DFT results

With PET-MAD-S 1.6 (machine-learned potential), we obtain for HfSTe in #11 (remark: doubtful: it includes the strain energy of another functional's geometry) a total energy with respect to the R-3m structure of -19.84 meV atom⁻¹.